First-principles data

ordered W<sub>0.5</sub>Mo<sub>0.5</sub>O<sub>3</sub> (P4/nmm, no. 129) (ordering with P4/nmm symmetry, 33% of pairs unlike) was studied in DFT (PBEsol), where its relative energy taking the P4/nmm atomic ordering with 100% unlike-species pairs as zero equals -1.418 meV/atom.